Q: What does PBEsol give for Zn7MgS7Se (space group P3m1) (lattice parameters set to CdZn7S7Se values)?
A: The absorption edge at α = 10 μm⁻¹ is 3.396 eV, the reflectance R at λ = 589 nm is 21.93 %, the n(589 nm) is 2.759, the optical constant k at λ = 589 nm is 0.079, the n(193 nm) is 2.224 and the optical constant k at λ = 193 nm is 2.152.

Q: What does DD-r2SCANH give for Ba2BO3Br (space group P321)?
A: The calculated smallest direct gap is 5.712 eV.